At the r2SCAN+SOC level, a neutral Va_La center (5-fold site) in La₈As₃P₃N (R-3m, rhombohedral) (30-atom cell) shows a density of states within about 0.4 eV of the Fermi level of 0.410 states/eV per atom.
At the PET-OMat-S (machine-learned potential) level, AuCoS2 (R-3m) (remark: without LO-TO splitting) shows a highest zone-center phonon of 411 cm⁻¹.
At the LDA level, an O_N center (site 2 of 2) in Ga₆N₂PAs₃ (P1, triclinic) (1 in 4) (remark: doubtful: it includes the strain energy of another functional's geometry) shows a substitution energy of -1.78 eV.
At the r2SCAN level, an As_O center (site 3 of 4) in Ga₄CaO₇ (C2/c, monoclinic) (1 in 14) shows a net spin moment of the cell of 1 μB and a largest spin moment on one atom of 0.397 μB.
At the rev-vdW-DF2 level, a neutral Cᵢ center in Mo₂W₃NbC₃ (P3m1, trigonal) (36-atom cell) shows a density of states within about 0.4 eV of the Fermi level of 0.462 states/eV per atom.
According to GAM, As substituting for Mg in MgO (Fm-3m) (1 in 27) has a net spin moment of the cell of 0.984 μB and a largest spin moment on one atom of 0.312 μB.
According to PBEsol+U, OsWMoTe₄ (P-1, triclinic) has a hole mass (harmonic mean over directions) of 0.492 m_e.
According to rVV10, a neutral Sn vacancy (site 3 of 3) in MgSn3Zn2O6 (Cm) (24-atom cell, from the pure elements) has a formation energy of 4.08 eV.
According to PBEsol, Cs2GeCl3Br (Fmm2) has a volume of 33.9 Å³ per atom.
According to vdW-DF3-opt1, antifluorite lithium oxide has a calculated smallest direct gap of 5.561 eV.
According to SCAN+rVV10, a Mn_Fe center in ferric arsenate (FeAsO₄) (C2, monoclinic) (1 in 4) (remark: doubtful: it includes the strain energy of another functional's geometry) has a substitution energy of -0.70 eV.
At the HSE06 level, SnPd₂Te₃Se₃ (Cm, monoclinic) shows a density of states within about 0.4 eV of the Fermi level of 0.371 states/eV per atom.
At the PBEsol level, a thin film exposing the (10-10) face of FeMn₃Hf₂ (about 12 Å thick (on the ordered crystal's own axes), with Co for the outermost Mn) shows a calculated band gap of 0.00 eV.
At the r2SCAN+rVV10 level, Au₂K₈TeCl₅ (Fmm2, orthorhombic) (close pair) (remark: doubtful: it includes the strain energy of another functional's geometry) shows an interaction energy of the pair (negative for attraction) of -2.055 eV.
According to r2SCAN, a (100) slab of MgRa₂F₆ (I4/mmm, tetragonal) (4.1 Å film) has an ionization energy of 8.27 eV.
At the PBEsol level, a neutral Clᵢ center in BiPbCsCl₆ (P312, trigonal) (27-atom cell, from the pure elements) shows a formation energy of 0.34 eV.
At the BEEF-vdW level, a neutral Va_Hf center (14-fold site) in Zr₂Hf₂O (P4/mmm, tetragonal) (40-atom cell, from the pure elements) (remark: doubtful: it includes the strain energy of another functional's geometry) shows a formation energy of 2.31 eV.
According to HISS, the (110) surface of Au2GaSb (I-42d) (9.6 Å film) has a density of states within about 0.2 eV of the Fermi level of 0.356 states/eV per atom.
At the r2SCAN+rVV10 level, a neutral P vacancy (6-fold site) in MnCo6P4 (P-6m2) (33-atom cell, from the pure elements) (remark: doubtful: it includes the strain energy of another functional's geometry) shows a formation energy of 2.82 eV.
According to AM05, a neutral Ti vacancy in a sheet of ZrTi2Se6 (27-atom cell, from the pure elements) (remark: doubtful: it includes the strain energy of another functional's geometry) has a formation energy of 4.87 eV.
According to r2SCAN, a (100) slab of ordered In₀.₅Al₀.₅As₀.₅Sb₀.₅ (Pmmn, orthorhombic) (17.5 Å film) (remark: doubtful: it includes the strain energy of another functional's geometry) has a surface energy of 0.30 J/m².
According to PBEsol, a neutral Ag_Li center in AgRaLiAs₂ (I-4m2, tetragonal) (25-atom cell) (remark: doubtful: the average over energy may be far from the value at the Fermi level itself, and can even change the other way) has a density of states within about 0.4 eV of the Fermi level of 0.273 states/eV per atom.
According to PBEsol, a (100) slab of ordered Cd₀.₆Zn₀.₄S (Imm2, orthorhombic) (4.0 Å film) has a surface energy of 0.37 J/m².
According to PBEsol, a K_Ba center (next to 1 Cu and 3 Ga) in Ga₂CuBa₈ (C2/m, monoclinic) (6.25% K) has a density of states within about 0.4 eV of the Fermi level of 1.007 states/eV per atom.
According to r2SCAN, a thin film exposing the (100) face of Ag₈Ge (about 9 Å thick, with Au for the outermost Ag) (remark: doubtful) has a density of states within about 0.2 eV of the Fermi level of 0.233 states/eV per atom.
According to HSE06, Sn2Si5C6Ge (R3m) has a formation energy of 0.33 eV per atom.
According to HSE06, the (11-20) surface of Hf2CSe (P63/mmc) (5.1 Å film) (remark: doubtful: it includes the strain energy of another functional's geometry) has a surface energy of 2.25 J/m².
According to r2SCAN, the (10-10) surface of Au5Al (P-62m) (4.3 Å film) (remark: doubtful: it includes the strain energy of another functional's geometry) has a surface energy of 0.99 J/m².
According to PBEsol, Bi₃NiCo₂La₉ (P-3m1, trigonal) has a formation energy of -0.47 eV per atom.
According to HSE06, a neutral Va_P center (next to 1 Ga and 3 In) in Ga₄In₂P₃Sb₃ (P3m1, trigonal) (48-atom cell) (remark: doubtful) has a net spin moment of the cell of 0.000 μB and a largest spin moment on one atom of 0.028 μB.
At the WC level, ordered Mo₀.₇₅W₀.₂₅Au₂ (Imm2, orthorhombic) shows a density of states within about 0.4 eV of the Fermi level of 0.816 states/eV per atom.
According to r2SCAN, a neutral Hf-on-Pd antisite in Hf2PdNi3Al2 (P3m1) (32-atom cell) has a density of states within about 0.4 eV of the Fermi level of 0.494 states/eV per atom.